Task: estimate the HISS result for interstitial H in amorphous In-Ga-Zn oxide (In:Ga:Zn = 2:2:1) (remark: a learned potential made the glass; not checked against measurements; leaves out levels buried in the valence band; some of its traps are shallow in r2SCAN, and may ionise in a larger cell).
Answer: standard deviation over sites of the filled Kohn-Sham defect level (charge -1, as a hydroxyl beside two trapped electrons) 0.36 eV

Q: What does r²SCAN give for Si-site Fe (Fe_{Si}) in β-SiC (lowest formation energy configuration for each q) (remark: not checked against measurements)?
A: The relaxation volume in charge state 0 is 2.7 Å3, the strain derivative of the formation energy in charge state 0 under tensile biaxial strain in the (001) plane is -51 meV/%, the dE_f/dε for uniaxial stress ∥ [110] (ε > 0 in tension, q = 0, min. over orientations) is -27 meV/% and the dE_f/dε for uniaxial stress ∥ [110] (ε > 0 in tension, q = 0, max. over orientations) is -27 meV/%.

Task: estimate the CCSD(T) with measured sublimation enthalpies and rev-vdW-DF2's formation energy of the solid result for the reaction Ti(CH3)2Cp2(g) + 2 SiH2I2(g) → TiSi2(s) + 12/5 CpH(g) + 4/5 H2(g) + 4 HI(g).
Answer: ΔH_298K for the reaction 3.25 eV

Task: estimate the ωB97X-D3(BJ) result for gaseous Mo(CO)4(NMe3)⁻ (doublet, anion of: tetracarbonyl(trimethylamine)molybdenum).
Answer: Hirshfeld charge on Mo 0.14 e, min. signed Hirshfeld charge on one CO ligand -0.32 e, most positive carbonyl ligand charge (Hirshfeld) -0.29 e, Hirshfeld charge on the trimethylamine ligand 0.08 e, Hirshfeld spin population ρ_spin(Mo) 0.35 and min. Hirshfeld spin on one CO ligand -0.03

Task: estimate the RPBE//rev-vdW-DF2 result for the reaction SiBrI3* → SiI3* + Br* on Si-terminated TaSi2(10-12) (remark: not checked against measurements).
Answer: ΔE_rxn (species adsorbed separately) -1.19 eV

Q: What does HISS give for H at an interstitial site in amorphous In-Ga oxide (In:Ga = 1:2 at. ratio) (Δμ = 0 relative to ½H₂, EF = CBM, sample 4 with 180 atoms) (remark: a learned potential made the glass; the activation energy is too high, to judge by measurements)?
A: The formation plus migration energy for long-range diffusion, from the lowest-energy site, charge state +1 is 0.85 eV.

Q: What does ωB97M-V//ωB97X-D3(BJ) give for gaseous Co2(CO)8 (name: dicobalt octacarbonyl) (remark: not checked against measurements; the double hybrid and the other functionals disagree; spin-contaminated)?
A: The adiabatic EA (anion rearranges during geometry optimization) is 2.01 eV.

Task: estimate the RPBE result for Ge diffusion along the Σ9 (221)[11̄0] STGB in fcc Au (remark: the same calculation in r2SCAN missed its lab check).
Answer: migration energy of the substitutional germanium–gold vacancy complex along [11̄0] 0.34 eV, migration energy of the substitutional germanium–gold vacancy complex along [114̄] 0.41 eV and barrier to germanium migration by an interstitial or interstitialcy mechanism along [11̄0] 0.33 eV

Task: estimate the scalar-relativistic CCSD(T) result for a two-atom system of uncharged Se and Y in free space (lowest-lying state found, measured from the free-atom dissociation limit) (remark: not checked against measurements).
Answer: pair potential V(r) at r = 1.8 Å 3.012 eV, pair potential V(r) at r = 2 Å -1.986 eV and pair potential V(r) at r = 2.2 Å -4.076 eV

Q: What does optB88-vdW//rev-vdW-DF2 give for the reaction Ni(tmeda)Cl2* → Ni(CH3N(CH3)CH2CHN(CH3)CH3)Cl2* + H* on Al/Ni-terminated NiAl(110) (tmeda: tetramethylethylenediamine) (remark: this method puts whole depositions too far uphill)?
A: The ΔE_rxn (species adsorbed separately) is -0.42 eV.

Q: What does RPBE give for an N dangling bond (backed by two Si) near the interface of Si3N4 on the polar faces of Al0.25Ga0.75N (1.8 Å into the amorphous Si3N4 from interface 2, the N face, (000-1), of Al0.25Ga0.75N against Si3N4, total charge 0, reaction: among the atoms of N• + H2, a step that breaks N-H and N-H and forms N-Si, N-H and Si-H) (remark: one path at one site in one model; a more direct path may be much lower; the products have a lower arrangement; not checked against measurements)?
A: The Ea,rev is 0.31 eV.

Q: What does binary-encounter-Bethe (BEB) theory on Hartree-Fock orbitals with an ωB97M-V threshold give for gaseous Ge(tBu)Cl3 (name: (tert-butyl)trichlorogermane) (remark: not checked against measurements)?
A: The maximum total electron ionization cross section σ_max is 21.7 Å² and the incident electron energy at maximum ionization cross section is 73 eV.

Task: estimate the r²SCAN result for Pca21-phase ZrO₂ doped with 6.25% Y and 6.25% Ga (cation-site basis) and containing 3.12% compensating O vacancies (O-site basis) (stress-free, Zr₂₈Y₂Ga₂O₆₂ SQS supercell, one configuration) (remark: not checked against measurements; the polar phase is strongly distorted).
Answer: BH 194 GPa and G_VRH 83 GPa

Task: estimate the CCSD(T)//ωB97X-D3(BJ) result for gaseous GaH(OMe)2 (name: hydridodimethoxogallium) (remark: not checked against measurements).
Answer: first vertical ionization energy 10.17 eV, adiabatic ionization energy (rearranged cation) 8.92 eV, AEA 0.34 eV and VDE (anion) 1.51 eV

Q: What does r2SCAN-D4/SMD//B3LYP-D4 with no outer waters and a literature proton hydration energy give for the aqueous equilibrium [Sn(H2O)5]²⁺ ⇌ [Sn(OH)(H2O)3]⁺ + H2O + H⁺ (remark: the same calculation in ωB97M-V/SMD missed its lab check; the method's mean absolute error on like measurements is 4.0 log units)?
A: The acid dissociation exponent at 25 °C is -1.1.

Task: estimate the r²SCAN result for F on O's site in monoclinic HfO2 [P21/c] (charge +1, on the O site with 3 Hf at 2.04 to 2.14 Å) (remark: such values missed their lab check).
Answer: initial-state O 1s core-level binding-energy shift relative to the perfect crystal (single atom 2.5 Å from the defect center, lower value of the 2 inequivalent sites at that distance) 0.27 eV, initial-state O 1s core-level binding energy shift relative to the pristine crystal for an atom 2.5 Å from the defect center (higher value of 2 inequivalent site types at that distance) 0.38 eV, initial-state O 1s core-level binding energy shift relative to the pristine crystal for an atom 2.7 Å from the defect center 0.24 eV, ΔEB(O 1s) relative to the perfect crystal (initial state, mean of 3 atoms 2.8 Å from the defect centre) 0.25 eV, ΔEB(O 1s) relative to the perfect crystal (initial state, mean of 2 atoms 2.9 Å from the defect centre) 0.23 eV and initial-state O 1s core-level binding energy shift relative to the pristine crystal for an atom 3.0 Å from the defect center 0.25 eV

Q: What does a collision-limit estimate on PBE0-D3(BJ) give for the gas-phase reaction IrI3 → IrI2 + I (remark: not checked against measurements; a ground state's spin is unsure; spin-orbit coupling is treated only roughly)?
A: The log10 of the upper limit to the high-pressure-limit rate constant (s⁻¹) at 200 °C is -3.7, the log10 of the upper limit to the high-pressure-limit rate constant (s⁻¹) at 300 °C is -0.4 and the log10 of the upper limit to the high-pressure-limit rate constant (s⁻¹) at 400 °C is 1.9.

Q: What does rev-vdW-DF2 give for I2 on Si-terminated tetragonal WSi₂(112) (remark: some starts fell apart, so it may be short-lived)?
A: The ΔZPVE on adsorption is 0.01 eV, the Bader charge on the adsorbate (net) is -0.39 e, the work function shift on adsorption at 1 adsorbate per 1.24 nm² is 0.97 eV and the maximum harmonic vibrational wavenumber of the adsorbate is 133 cm⁻¹.

Q: What does ωB97X-D3(BJ) give for gaseous GeOI⁻ (singlet, anion of: iodooxogermanium)?
A: The zero-point energy is 0.078 eV.

Q: What does r2SCAN on r2SCAN+rVV10 geometries give for a surface Si atom (bonded to 4 Ni and Si, and to Cl of the adsorbate; 0.1 Å below the adsorbate-free surface's top heavy atom) beside intact adsorbed SiCl4 on clean NiSi(010) (Pnma setting, b the shortest axis) (adsorbed at a surface density of 0.89 × 10¹⁴ per cm²) (remark: the thin slab distorts; the surface is metastable, as it has a lower form; at best metastable, as a reacted form is lower)?
A: The Si Bader charge (ground state) is 0.58 e and the final-state partial charge on Si from Bader analysis, including the charge of the core hole is -0.18 e.

Q: What does DD-RSH-CAM give for interstitial Si in cubic Y2O3 [Ia-3] (remark: a lower state may be missing; the host's gap may be too wide; this method missed its lab check)?
A: The (2+/0) charge transition level above the VBM is 5.29 eV, the (2+/0) charge transition level below the CBM is 1.79 eV, the (0/2−) charge transition level above the VBM is 6.00 eV and the (0/2−) charge transition level below the CBM is 1.08 eV.

Task: estimate the HSE06 on r2SCAN geometries result for a Zn atom (bonded to 4 O; 2.82 Å from the defect) at an O vacancy (charge +2; the missing O was bonded to 1 In, 1 Ga and 1 Zn; nearest metals In at 2.6 Å, Zn at 2.7 Å, Zn at 2.8 Å, Ga at 2.9 Å and In at 3.1 Å) in non-crystalline InGaZnO₄ formed by cooling at 270 kelvin per picosecond (remark: such values missed their lab check; a learned potential made the glass; includes a lasting rearrangement of the glass).
Answer: electric quadrupole interaction constant C_Q(⁶⁷Zn) 28.1 MHz

Task: estimate the ωB97M-V//r2SCAN+rVV10 result for H2 adsorbed on amorphous Ta2O5 with 4.7 OH per nm², carrying the product of O-H* + Ru(tmm)(CO)3 → O-Ru(CO)3(tmm·H)* (1.27 nm² cell) (remark: not checked against measurements; one patch of a glass that a learned potential made; the slab has a lower form).
Answer: molecular adsorption energy (negative if bound) -0.38 eV

Q: What does r2SCAN + transition-state theory with r2SCAN vibrations give for silicon-on-hafnium-site plus hafnium monovacancy pair in HfSi [Pnma] (remark: this method missed its lab check on diffusion in compounds; a lower path may exist)?
A: The log10 of the defect diffusion coefficient along the a axis in cm²/s at 300 °C is -35.0.